Calculations on sodium rhenium chloride (Na2ReCl6) [P-1, No. 2] with r²SCAN+rVV10 yield a mean atomic volume of 23.2 Å^3/atom.
Calculations on bismuth tin telluride (Bi4SnTe7) [P-3m1, No. 164] with vdW-DF-cx yield a crystallographic density Dx of 7.64 g/cc and a ΔE vs. competing phases of 4 meV per atom.
With r²SCAN+U, we obtain for Cr2TiSnO8 [Imm2] a mean atomic volume of 10.4 Å^3/atom.
With hybrid DFT (HSE06), we obtain for MgSi(BO3)2 [R-3] a mean atomic volume of 8.2 Å^3/atom.
Calculations on ReNF [Pca2_1, No. 29] (nonmagnetic calculation) with DFT (r2SCAN) yield a crystallographic density Dx of 10.61 g/cc, a cohesive energy (E_coh) of 5.25 eV per atom and a Fermi-level density of states of 0.379 per eV per atom.
Calculations on intermetallic Fe4CoRh3 [Im-3m, No. 229] with DFT (r2SCAN) yield a crystallographic density Dx of 9.43 g/cc, a ΔE vs. competing phases of 25 meV per atom, a cohesive energy (E_coh) of 5.17 eV per atom and a Fermi-level density of states of 0.80 per eV per atom.
With DFT (r2SCAN), we obtain for strontium zinc arsenide (SrZn2As2) [P6_3/mmc, No. 194] a calculated smallest valence-to-conduction band separation at the same k-point of 0.93 eV.
With DFT (r2SCAN), we obtain for MgB2O4 [C222_1, No. 20] a crystallographic density Dx of 3.14 g/cc and a cohesive energy (E_coh) of 6.32 eV per atom.